According to r2SCAN, an In atom (with a share of the trapped electrons; neighbours O at 2.09, 2.16 and 2.33 Å; nearest metal Zn at 2.63 Å; 4.2 Å from the defect) at interstitial H (charge -1; as a hydroxyl; nearest metals Ga at 2.2 Å, Zn at 2.2 Å, Ga at 2.5 Å, Zn at 2.6 Å and In at 3.1 Å) in amorphous multicomponent oxide with In, Ga and Zn cations in a mole ratio of 4:2:3 (remark: a learned potential made the glass; metals trap two of the electrons, and in HSE06 such forms are almost never as stable as charge +1; includes a lasting rearrangement of the glass) has a sphere-projected s population difference for the same atom (defective minus defect-free) of 0.16.

According to HISS, an N dangling bond (backed by three Ga) near the interface of SiO2 on the polar faces of GaN (0.8 Å into the GaN from interface 2, the N face, (000-1), of GaN against SiO2, total charge 0, reaction: N• + H2 → N-H + H) (remark: one path at one site in one model; the reactants have a lower arrangement; not checked against measurements) has a ΔE‡ (forward) of 0.13 eV and an energy change of the reaction (products minus reactants) of -0.72 eV.

According to harmonic transition-state theory on RPBE//rev-vdW-DF2, the reaction Ti(CH3CH(CH2)CH3)Cl3* + H* → TiCl3* + CH3CH(CH3)CH3* on Al-terminated γ-TiAl(110) (remark: a much lower path may exist) has a 200 °C forward rate constant per site at unit coverages, log10(k/s⁻¹) of 3.1, a 300 °C forward rate constant per site at unit coverages, log10(k/s⁻¹) of 5.0 and a 400 °C forward rate constant per site at unit coverages, log10(k/s⁻¹) of 6.3.

At the optB88-vdW//rev-vdW-DF2 level, the reaction TaCp2* → Ta(Cp)* + (Cp)* on Si-terminated TaSi2(10-12) (remark: this method puts whole depositions too far uphill) shows a ΔE_rxn (species adsorbed separately) of -1.05 eV.

According to HSE06 on r²SCAN geometries, an O atom (bonded to 3 Ga; 3.15 Å from the defect) at an O vacancy (charge 0; the missing O was bonded to 3 Ga; nearest metals Ga at 1.6 Å, Ga at 1.6 Å, Ga at 3.0 Å, Ga at 3.1 Å and Ga at 3.8 Å) in non-crystalline Ga2O3 (remark: such values missed their lab check; a learned potential made the glass) has a C_Q(¹⁷O) of 6.07 MHz.

At the r²SCAN+rVV10//rev-vdW-DF2 level, Cl(ads) on Si-precovered, Si-terminated C54-TiSi2(111) (13.2 Si adatoms per nm²) (1.36 nm² cell) (remark: the same calculation in rev-vdW-DF2 missed its lab check on clean surfaces; the surface itself rearranges; an adsorbed state may be short-lived; the search may have missed a lower arrangement of the layer) shows a chemisorption or physisorption energy (negative if bound) of -3.70 eV and an adsorption energy relative to that on the clean surface (positive = destabilized) of -0.39 eV.

According to optB88-vdW//r²SCAN+rVV10, the reaction O-H* + HfCp(NMe2)3 → O-Hf(C5H5)(NMe2)2* + HNMe2 (HfCp(NMe2)3 = (cyclopentadienyl)tris(dimethylamido)hafnium) at a full inhibitor layer of 2,2,6,6-tetramethyl-3,5-heptanedione (enol) (bound by Hthd + OH* → C11H19O2* + H2O; 1.4 per nm²) on amorphous SiO2 surface bearing 4.1 OH groups per nm² (1.45 nm² cell) (remark: not checked against measurements; one patch of a glass that a learned potential made; the reference layer relaxed to a lower form; the slab has a lower form) has an apparent barrier (transition state vs. separated reactants) of 0.08 eV, an activation energy Ea referenced to the adsorbed state of 1.29 eV, a transition-state destabilization by the inhibitor (positive if raised), inhibited minus uninhibited surface at their respective best sites of 1.98 eV, an energy change of reaction from isolated reactants to adsorbed products of -0.17 eV and an overall reaction energy, separated reactants to separated products of -0.48 eV.

At the rev-vdW-DF2 level, *CCHCHCHC(C)CHC → *CCHC(C)CHCHCC + *H on CO*-precovered Ru(0001), 3.9 CO* nm⁻² (1.02 nm² cell) (remark: the barrier may be too high, as the path starts above the reactants' lowest state) shows a C-H separation at the saddle point for the dissociating bond of 1.42 Å, a transition-state imaginary-mode wavenumber with immobile slab atoms, sign dropped of 603 1/cm, a total net Bader charge of the adsorbed species in the TS geometry of -1.44 e and a ZPE(TS) − ZPE(reactant state) of -0.20 eV.

According to rev-vdW-DF2, CO(ads) on clean Ni(111) (coverage 1.20 per nm², intact) has a min. d(C–Ni), adsorbate C to surface Ni of 1.94 Å.

According to LAK ΔSCF on r²SCAN geometries, an O atom (neighbours Ga at 1.89 Å (which has 4 O), Zn at 1.89 Å (3 O), Zn at 2.01 Å (4 O), Zn at 2.06 Å (4 O)) in amorphous Ga-Zn oxide (Ga:Zn = 1:5) (defect-free, quenched sample 2) (remark: not checked against measurements; a learned potential made the glass) has an O 1s XPS binding energy shift vs. the mean over O atoms in the defect-free film of 0.68 eV.

According to optB88-vdW//rev-vdW-DF2, the reaction MoO2(NH2)Cl2* → MoO2(NH)Cl2* + H* on Mo/N-terminated β-Mo2N(001) (remark: this method puts whole depositions too far uphill) has a ΔE_rxn (species adsorbed separately) of 0.51 eV.

According to RPBE//rev-vdW-DF2, the reaction Pt(CH3)3(Cp)* → Pt(CH3)2(Cp)* + CH3* on Si-terminated PtSi(011) (axes b < a < c) (remark: this method puts whole depositions too far uphill) has a ΔE_rxn (species adsorbed separately) of -2.26 eV.

According to DD-RSH-CAM, interstitial Si in As2Se3 in C2/m (remark: a lower state may be missing; this method missed its lab check) has a (+2/0) thermodynamic transition level above the valence band edge of 0.75 eV and a (+2/0) thermodynamic transition level below the conduction band edge of 0.18 eV.

At the scalar-relativistic r²SCAN level, an isolated neutral Mg–Ca atom pair (lowest electronic state found, spin-unrestricted) shows a ⟨S²⟩ at 0.4 Å of 0.00, a ⟨S²⟩ at 0.45 Å of 2.00, a ⟨S²⟩ at 0.5 Å of 2.00, a ⟨S²⟩ at 0.6 Å of 2.01, a ⟨S²⟩ at 0.7 Å of 2.02 and a ⟨S²⟩ at 0.8 Å of 1.00.

At the LAK ΔSCF on r²SCAN geometries level, a Zn atom (neighbours O at 1.99, 2.00 and 2.17 Å; H at 1.73 Å; nearest metal Zn at 2.72 Å; 1.73 Å from the defect) at an O vacancy holding one H (charge -1; as H on metal; the missing O was bonded to 2 In and 2 Zn; nearest metals Zn at 1.8 Å, In at 2.1 Å, Zn at 2.1 Å, In at 2.4 Å and Ga at 3.3 Å) in a-InGaZnO4 model prepared by cooling at 270 K/ps (remark: not checked against measurements; a learned potential made the glass; it may ionize in a larger cell; metals trap two of the electrons, and in HSE06 such forms are almost never as stable as charge +1; without the cell's charged background, about 0.2 eV higher per unit of positive charge) shows a Zn 2p XPS binding energy shift vs. the mean over Zn atoms in the defect-free film of 0.20 eV.

At the DD-RSH-CAM level, Sc incorporated on the Hf sublattice in o-HfO2 in Pca2_1 (remark: this method missed its lab check) shows a most positive stable charge state of 1 e and a lower limit of the stable charge states of -1 e.